First-principles data

[r2SCAN] Cu₃Tb₇Te₁₂ (P31m): volume = 31.9 Å³/atom
[r2SCAN+rVV10] ScNdI₃ (C2/m): volume = 36.3 Å³/atom
[r2SCAN] CaIr2Zn9 (I41/amd): volume = 15.7 Å³/atom
[r2SCAN+D4] W₂Ta₂O₁₁ (R-3m): volume = 15.5 Å³/atom